Compound, Case, Method, d(Al–I) for the bond formed by the reaction [angstrom], Mayer bond order of the new Al–I bond made by the reaction
the reactant complex of the gas-phase ligand exchange NbI5 + AlH3 → NbHI4 + AlH2I, singlet, ωB97X-D3(BJ), 2.76, 0.44
first-order saddle point on the gas-phase ligand-exchange pathway from HfI4 + Al(CH3)3 to Hf(CH3)I3 + Al(CH3)2I, "singlet path, step 2 of 2", ωB97X-D3(BJ), 2.53, 0.87